Computed values

r2SCAN+rVV10 run on C10H12Cl4MnN2 (space group P-1) finished: mean combined spin moment of each Mn atom and the polarization it induces = 5 Bohr magnetons
r2SCAN run on Ca2GdBiO6 (space group R3) finished: mean combined spin moment of each Gd atom and the polarization it induces = 7 Bohr magnetons
r2SCAN run on Ag2CrF6 (space group P42/mnm) finished: mean combined spin moment of each Cr atom and the polarization it induces = 1.99 Bohr magnetons
r2SCAN+U run on CoPO4 (space group Pna2_1) finished: mean combined spin moment of each Co atom and the polarization it induces = 4 Bohr magnetons